Computed values

TiMo [C2/m] | DFT (PBEsol) | energy of formation -0.13 eV per atom
NaPb2GaO4 [I-42m] | HSE12 | volume 17.5 Å³ per atom
Ti5Co2 [C2/c] | DFT (r2SCAN) | lattice constant a 13.65 Å | lattice constant b 5.575 Å | lattice constant c 5.619 Å | density 5.556 g/cm³ | mean distance to the nearest neighbour 2.329 Å | β of the conventional cell 92.98 °
MnPtAg2 [P4/mmm], at 2.5 gigapascals | DFT (r2SCAN) | lattice constant a 3.902 Å | lattice constant c 4.165 Å | density 12.20 g/cm³ | mean distance to the nearest neighbour 2.759 Å | mean distance from the Ag site to its 12 nearest neighbours 2.822 Å
Ca2Cu3Ga [R-3m] | SevenNet-l3i5 (machine-learned potential) | bulk modulus 62 GPa
ZrCr6Ge6 [P6/mmm] | PET-OMat-S (machine-learned potential) (remark: without LO-TO splitting) | top optical phonon 328 cm⁻¹
Y3PdAg2 [P4/mmm], using the Y3PdZn2 cell parameters | DFT (r2SCAN) | reflectance at 589 nm 50.14 % | refractive index at 589 nm 1.405 | extinction coefficient at 589 nm 2.343 | refractive index at 193 nm 1.619 | extinction coefficient at 193 nm 2.149
RbNaGeF6 [P312] | DFT (PBEsol) | computed smallest direct gap 6.091 eV